With r2SCAN molecular dynamics, we obtain for one impact of a neutral 25 eV Ne atom on Si(100)-(2×1):H with one H per dimer Si atom (normal incidence, impact parameter 1.92 Å to Si (1.2 Å below the top) and 0.14 Å to another Si (2.5 Å below the top), slab at 0 K) (remark: the slab is thin for this impact; one trajectory, not a mean) a maximum depth d_max of Ne below the topmost host atom (negative above it) of 1.50 angstrom.